Simulation summary

crystal  symmetry  functional  result
RbK2Cu2Cl7  I4/mmm  r2SCAN+rVV10  volume 23.9 Å³/atom
CsKGeSe3  C2/m  r2SCAN+rVV10  electron mass (at 20° from [101]) 0.76 m_e; electron mass (along b) 0.80 m_e; electron mass (at 2° from [10−1]) 2.3 m_e
ZrTiSi4  Amm2  r2SCAN meta-GGA  elastic constant (C11) 310 GPa; elastic constant (C12) 89.0 GPa; elastic constant (C13) 65.9 GPa; elastic constant (C22) 264 GPa; elastic constant (C23) 74.5 GPa; elastic constant (C33) 190 GPa
NbNi6Cu  P-6m2  r2SCAN meta-GGA  net magnetic moment 0.00 μB/atom